Simulation summary

| Compound | System | Functional | Closest aluminum–sulfur distance, charge state +1 [Å] | Al dopant offset from the lattice site at q = +1 [Å] |
|---|---|---|---|---|
| zinc-blende ZnS | Al atom occupying a Zn lattice site | DD-RSH-CAM | 2.26 | 0.01 |